HF/H3O⁺ pathway for Si–O cleavage of the SiO_xN_y model cluster Si(OSiH3)2(NH2)-OSiH3 in water, 3 extra explicit H2O, [preassociated etchant] = 1 M, associative mechanism by ωB97M-V/SMD//B3LYP-D4 (remark: this method missed its lab check; in ωB97M-V/SMD it lies below a neighboring minimum, so is no barrier from that side) → Gibbs energy of the third transition state relative to the separated reactants (H transfer, 25 °C) -23.3 kJ/mol
HfI4 adsorbed on hydroxylated monoclinic ZrO2(-111), with 4.5 bridging OH per nm², coverage 0.75 per nm², intact by rev-vdW-DF2//r2SCAN+rVV10 (remark: not checked against measurements; a bond of the surface opens) → adsorption energy (negative if bound) -2.76 eV
the gas-phase dissociation SiHCl2⁻ → SiHCl + Cl⁻ by ωB97M-V//ωB97X-D3(BJ) (remark: not checked against measurements) → dissociation energy at 0 K 2.09 eV
Si(100)-(2×1), with one H on each dimer atom, reaction Ru(dmbd)(CO)3 → Ru(dmbd)(CO)2* + CO (Ru(dmbd)(CO)3 = tricarbonyl(2,3-dimethylbutadiene)ruthenium), 1.18 nm² cell, gas at 10 Pa by transition-state theory on rev-vdW-DF2//r2SCAN+rVV10 (remark: this method missed its lab check on sticking probabilities; with estimated vibrations) → log10 of the net rate per site in s⁻¹, ignoring competing reactions (150 °C) -14.3, log10 of the net rate per site in s⁻¹, ignoring competing reactions (250 °C) -11.6, log10 of the net rate per site in s⁻¹, ignoring competing reactions (350 °C) -9.7, log10 of the net rate per site in s⁻¹, ignoring competing reactions (450 °C) -8.3
a-In–Ga–Zn–O with cation ratio In:Ga:Zn = 3:1:1, In atom (bonded to 6 O; 2.61 Å from the defect) at interstitial H (charge -1; as a hydroxyl; nearest metals In at 2.5 Å, In at 2.6 Å, In at 2.7 Å, Zn at 2.8 Å and In at 2.8 Å) by HSE06 on r2SCAN geometries (remark: such values missed their lab check, which had only other elements; a learned potential made the glass; metals trap two of the electrons, and in HSE06 such forms are almost never as stable as charge +1; includes a lasting rearrangement of the glass) → quadrupole coupling C_Q of ¹¹⁵In 225 MHz
amorphous Ga-Zn-O with Ga:Zn = 5:1, O vacancy holding one H (charge 0; as H on metal; the missing O was bonded to 2 Ga and 1 Zn; nearest metals Ga at 1.8 Å, Zn at 2.0 Å, Ga at 2.2 Å, Ga at 2.6 Å and Ga at 2.8 Å) by HSE06 on r2SCAN geometries (remark: not checked against measurements; a learned potential made the glass; this form is never the stable one in HSE06) → standard deviation of the whole ESR pattern from In, Ga and H hyperfine splittings 81.9 mT, standard deviation of the whole ESR pattern from In, Ga and H hyperfine splittings (without the nucleus that adds most) 5.2 mT, participation ratio of the spin (as a share of a cell of about 170 atoms) 0.040
zinc blende GaN with Sr on 8.33% of the cation sites and Sn on 8.33% of the cation sites, stress-free, one quasi-random Ga40Sr4Sn4N48 cell by r2SCAN+rVV10 → volume per cation site 24.46 Å³
amorphous In-Zn-O with In:Zn = 1:1, Zn atom (neighbours O at 1.97, 1.99, 2.04 and 2.11 Å; nearest metal In at 3.13 Å; 3.66 Å from the defect) at an O vacancy (charge +2; the missing O was bonded to 3 In; nearest metals In at 1.9 Å, In at 2.1 Å, In at 2.6 Å, Zn at 2.9 Å and Zn at 3.3 Å) by LAK ΔSCF on r2SCAN geometries (remark: not checked against measurements; a learned potential made the glass; without the cell's charged background, about 0.2 eV higher per unit of positive charge) → core-level Zn 2p binding-energy shift (relative to its element's mean in the defect-free film) 0.63 eV
polar orthorhombic (Pca21) HfO2 with Pb on 9.38% of the cation sites and compensating vacancies on 4.69% of the O sites, unstressed, disorder represented by a single Hf29Pb3O61 quasirandom cell by LDA → mean static permittivity (at fixed strain) 23.2, static permittivity along the long axis a (at fixed strain) 21.1, static permittivity along b (at fixed strain) 23.0, static permittivity along the polar axis c (at fixed strain) 25.5
the gas-phase dissociation MoH2F2⁻ → MoHF2 + H⁻ by ωB97M-V//ωB97X-D3(BJ) (remark: not checked against measurements; a ground state's spin is unsure) → dissociation energy at 0 K 3.23 eV
brookite TiO2 with 2 Er for Ti and 1 O vacancy in 8 formula units, lowest arrangement found, stress-free by r2SCAN+rVV10 (remark: this method missed its lab check; the brookite cell is partly reconstructed; these methods wrongly put other TiO2 phases below rutile; the brookite cell's phonons weren't tested) → energy relative to the rutile phase -157.6 meV per formula unit
hydrolytic Si–O cleavage facilitated by aqueous ethylenediamine in a Si(OH)3-OSiH3 cluster representing SiO2, 1 M etchant, 3 more waters treated explicitly, associative channel by ωB97M-V/C-PCM//B3LYP-D4 (remark: this method missed its lab check; the change with temperature is unreliable) → log10 of the Eyring rate per bond in s⁻¹ (80 °C, 1 mol/L of etchant) 3.2
am-InGaZnO4, O atom (bonded to 2 In and 2 Ga; 3.44 Å from the defect) at interstitial H (charge -1; as a hydroxyl; nearest metals In at 2.6 Å, Zn at 2.6 Å, Ga at 2.7 Å, Ga at 2.8 Å and In at 3.0 Å) by r²SCAN (remark: not checked against measurements; a learned potential made the glass; metals trap two of the electrons, and in HSE06 such forms are almost never as stable as charge +1; includes a lasting rearrangement of the glass; without the cell's charged background, about 0.2 eV higher per unit of positive charge; with the core hole its sign may differ) → initial-state O 1s binding-energy shift (relative to its element's mean in the defect-free film) 0.02 eV, initial-state O 1s binding-energy shift (relative to the same atom without the defect) 0.05 eV
COOH(a) → COH(a) + O(a) on the W(110) facet by harmonic transition-state theory on RPBE//rev-vdW-DF2 → log10 of the forward rate constant in s⁻¹ (200 °C) 10.7, log10 of the forward rate constant in s⁻¹ (300 °C) 11.2, log10 of the forward rate constant in s⁻¹ (400 °C) 11.5, log10 of the backward rate constant in s⁻¹ (300 °C, per site at unit coverages) -3.8
densified amorphous SiO2 network, one triplet O2 molecule, at the limiting constriction of one model cell, a ring with 10 Si and 10 O, centered 1.98 Å from the closest atom of the gas-free glass, tightest contact O–O at 2.37 Å by r2SCAN+rVV10 (remark: the glass is a bond-switching model; the search can miss sites where the gas takes an electron or reacts) → length of the hop over the barrier 5.2 Å, largest net move of an atom of the glass in the hop over the barrier 0.2 Å, barrier of that single hop from its shallower side (at coarser settings) 1.04 eV, barrier of that single hop from its deeper side (at coarser settings) 1.62 eV
aqueous-phase reaction between H2O and GeH2(SiH3)2 forming GeH2(OH)(SiH3) and SiH4, un-ionized molecules at 1 M in pure water, without explicit solvation by LC-ωPBE-D3(BJ)/SMD//B3LYP-D4 (remark: checked against only a few measurements) → Gibbs energy of reaction at 25 °C 5.4 kJ/mol
the aqueous equilibrium [RhCl(H2O)5]²⁺ + Cl⁻ ⇌ [RhCl2(H2O)4]⁺ + H2O by r2SCAN-D4/SMD//B3LYP-D4 with 12 explicit outer waters (remark: the same calculation in ωB97M-V/SMD missed its lab check; the method's mean absolute error on like measurements is 1.9 log units) → log10 of the binding constant at 25 °C 1.5
hafnia (space group Pca21), V_O–H_i center, ground-state structure at each charge state q by r²SCAN (remark: not checked against measurements) → lowest principal value of the elastic dipole (positive if it expands the crystal) (charge -1, Fermi level at the valence band top) -0.7 eV, middle principal value of the elastic dipole (positive if it expands the crystal) (charge -1, Fermi level at the valence band top) 1.8 eV, highest principal value of the elastic dipole (positive if it expands the crystal) (charge -1, Fermi level at the valence band top) 3.9 eV
CF4 adsorbed on the Cu (111) facet by r2SCAN+rVV10//rev-vdW-DF2 (remark: the same calculation in rev-vdW-DF2 missed its lab check on binding energies) → harmonic free energy of adsorption at 10 Pa (200 °C) 0.84 eV, harmonic free energy of adsorption at 10 Pa (300 °C) 1.04 eV, harmonic free energy of adsorption at 10 Pa (400 °C) 1.24 eV
cobalt (space group P63/mmc), H hopping between interstitial positions, ferromagnetic, no tunneling, in the fastest direction, nearly isotropic, under 1 bar of H2, as if the solution stayed dilute and no compound formed by r2SCAN + harmonic transition-state theory on rescaled RPBE geometries and vibrations (remark: the same calculation in RPBE missed its lab check on activation energies; this functional tends to overestimate metals' moments) → log10 of the permeability in atoms/(m s) (100 °C) 9.2, log10 of the permeability in atoms/(m s) (400 °C) 13.8, log10 of the permeability in atoms/(m s) (800 °C) 15.9
amorphous In-Ga-Zn oxide (In:Ga:Zn = 3:1:2), Zn atom (bonded to 5 O; to 3 O without the defect; 2.31 Å from the defect) at interstitial H (charge +1; as a hydroxyl; nearest metals Zn at 2.3 Å, Zn at 2.3 Å, In at 2.6 Å, In at 2.9 Å and In at 3.0 Å) by r²SCAN (remark: not checked against measurements; a learned potential made the glass; without the cell's charged background, about 0.2 eV higher per unit of positive charge; with the core hole its sign may differ) → initial-state Zn 1s binding-energy shift (relative to its element's mean in the defect-free film) 0.57 eV, initial-state Zn 1s binding-energy shift (relative to the same atom without the defect) -0.16 eV
the reaction cyclo[CH(O)CHCHCHCH]* + O* → cyclo[CCHCH(O)CHCH]* + OH* on Ir(211) by rev-vdW-DF2 (remark: not checked against measurements) → reaction energy (each species adsorbed separately) 0.68 eV
ruthenium aluminide (space group Pm-3m), freestanding 0.78 nm (111) film, conduction along [1-21] at 300 K, ordered array of 6.5 hydrogen adatoms per nm² on the upper face of 9 atomic layers ending in aluminum on both sides by RPBE on rescaled r2SCAN geometries (remark: not checked against measurements) → ballistic conductance per width (Fermi level shifted by -0.2 eV) 6.72 G₀/nm, ballistic conductance per width (Fermi level shifted by -0.1 eV) 6.64 G₀/nm, ballistic conductance per width (Fermi level shifted by +0.1 eV) 5.99 G₀/nm, ballistic conductance per width (Fermi level shifted by +0.2 eV) 6.34 G₀/nm
reaction Ru(C2H5)Cp(CO)2* → Ru(cyclo[CCHCHCHCH])(C2H5)(CO)2* + H* on Ru(0001) precovered with 5.0 C2H5 per nm², 1.59 nm² surface supercell by harmonic transition-state theory on RPBE//rev-vdW-DF2 (remark: the layer rearranges into a higher form than its reference, and a lower one may exist; the search may have missed a lower arrangement of the layer; may be too fast, as any rise to the separated fragments isn't counted) → log10 of the reaction probability per collision from the gas (300 °C, if the layer doesn't block it) -37.5
diamond-cubic germanium (space group Fd-3m), Fe_Ge, M_tot = 2 μ_B at q = 0, M_tot = 3 μ_B at q = -1, metastable state at q = -1 by HSE06 (remark: the spin is unsure; may be a broken-symmetry spin state; depends on the cell's size; such energies were too low in their lab check) → vertical emission energy if radiative (electron capture at charge 0) 0.60 eV, vertical photoionization energy (electron release from charge -1) 0.67 eV, vertical emission energy if radiative (hole capture at charge -1) 0.12 eV, vertical photoionization energy (hole release from charge 0) 0.19 eV
4H-silicon carbide, Nb_Si, 4H polytype, +1 charge state, Si site with 4 C neighbors at 1.88–1.89 Å by r²SCAN → Bader charge of C (mean over 4 atoms 2.0 Å from the defect's centre) -2.41 e, Bader charge of C (one atom 3.0 Å from the defect's centre) -2.72 e, Bader charge of Si (mean over 9 atoms 3.1 Å from the defect's centre) 2.74 e, Bader charge of Si (mean over 2 atoms 3.2 Å from the defect's centre) 2.73 e
gas-phase reaction Mo(N(CH3)2)4 → Mo(CH3NCH2)(N(CH3)2)2 + HN(CH3)2 by transition-state theory on ωB97M-V//PBE0-D3(BJ) with Lindemann falloff (remark: this method missed its lab check on main-group rates; the products need a change of spin) → log10 of the rate constant in s⁻¹ (300 °C, in 100 Pa of N2) -3.0
33° (-7 7 -2)/(-5 5 -6) asymmetric grain boundary in θ-CuAl2 by r²SCAN (remark: may depend on the cell's size) → radius of the largest interstitial hole, to the nearest nucleus 2.22 Å
system of one HCl molecule and an unsupported graphene layer with a naphthalene-like C10 unit cut out and each of the 8 rim atoms functionalized with one H by rev-vdW-DF2 on r2SCAN+rVV10 geometries (remark: r2SCAN+rVV10 missed its lab check on the few such cases measured; partly strain, at r2SCAN+rVV10's lattice constant) → energy relative to the free gas (at the transition state for passing through) 0.125 eV, barrier to pass through the sheet from its physisorption well 0.38 eV
bare Mo(110), surface Mo atom (bonded to 10 Mo, and to C of the adsorbate; level with the adsorbate-free surface's top heavy atom; one of 4 alike) beside the adsorbed product of the step AlMe2* → AlMe* + Me* (earlier: AlMe3 monomer dissociates at its bond to Me), coverage 0.89 per nm² by r2SCAN ΔSCF on r2SCAN+rVV10 geometries (remark: its lab check passed, but had no case like this; the product may have lower forms) → core-level Mo 3d5/2 binding energy (from the Fermi level, calibrated to one measured line) 227.76 eV, core-level Mo 3d5/2 binding-energy shift (relative to the substrate's own line) -0.13 eV, initial-state part of the Mo 3d5/2 shift (relative to the substrate's own line) -0.02 eV, final-state (screening) part of the Mo 3d5/2 shift (relative to the substrate's own line) -0.11 eV
(Ca, Ti)-codoped w-AlN with Ca on 8.33% and Ti on 8.33% of cation sites, (0001) film, in-plane biaxial strain 0%, a single quasi-random Al40Ca4Ti4N48 configuration by r2SCAN+rVV10 → mean Born effective charge of Al (perpendicular to c) 2.59 e, mean Born effective charge of Al (along c) 2.73 e, mean Born effective charge of Ca (perpendicular to c) 2.17 e, mean Born effective charge of Ca (along c) 2.38 e, mean Born effective charge of Ti (perpendicular to c) 3.46 e, mean Born effective charge of Ti (along c) 3.89 e
β-Si3N4(0001) with 6.0 NH2 and 6.0 NH per nm², band of the antisymmetric N-H stretch of weakly hydrogen-bonded NH2 bonded to Si (2 modes per cell) at the reacting site before the step N-H* + SiH3(NiPr2) → N-SiH3* + HNiPr2, 1.5 nm² cell by GGA-PBEsol (remark: not checked against measurements; rough, from few k-points) → infrared intensity (per cell, summed over both in-plane directions) 73 km/mol